When FeF₃ (iron(III) fluoride) (space group Pm3̄m, no. 221) ((001) biaxial strain, ε = +1.6%) is calculated with HSEsol, the net spin moment is 1.2 μB per atom.
We ran PBE on B2AsSb (space group R3m) (+2% uniaxial strain along [0001]) and found that its calculated lowest direct bandgap is 1.350 eV.
We ran r2SCAN on NbTaN₂ (space group P6̄, no. 174) and found that its lattice constant a is 5.218 Å, its lattice parameter c is 5.829 Å, its density ρ is 10.94 g cm⁻³ and its mean distance to the closest neighbouring atom is 2.080 Å.
When VMoC₂ (space group R3̄m, no. 166) is calculated with SCAN, the formation energy per atom is -0.2 eV atom⁻¹.
We ran r2SCAN on a sheet of Pt2STe (+1% uniaxial strain along a shortest lattice vector) and found that its density of states within about 0.2 eV of the Fermi energy is 0.524 states/eV per atom.
When AgNa₇B₄O₁₀ (space group P1, no. 1) is calculated with HSE06@PBE, the calculated lowest direct bandgap is 4.384 eV.
When a sheet of HfSn2S4Se2 is calculated with PBEsol (remark: doubtful), the valence band maximum below the vacuum level is 6.4 eV.
We ran PBE on ZrSiC₂ (space group P6₃mc, no. 186) and found that its formation energy per atom is 0.0 eV atom⁻¹.
When LiOH (lithium hydroxide) (space group P4/nmm, no. 129) ((001) biaxial strain, ε = +1%) is calculated with GW (G₀W₀@PBE), the calculated band gap is 7.4 eV.
When Ga₂InN₃ (space group P6₃mc, no. 186) is calculated with GFN1-xTB (tight binding), the Hill shear modulus is 42.13 GPa, the VRH Young's modulus is 109.4 GPa, the c11 is 147.7 GPa, the c12 is 61.17 GPa, the c13 is 54.21 GPa and the c33 is 182.8 GPa.
We ran PBE on Au2Ag2SnSb (space group Pmm2) and found that its atomic volume is 24 A^3/atom.
Experimentally, Fe (Im-3m) has a bulk modulus of 160 GPa (approximate). We ran PBE on Fe (space group Fm-3m) (remark: doubtful) and found that its K0 is 287 GPa.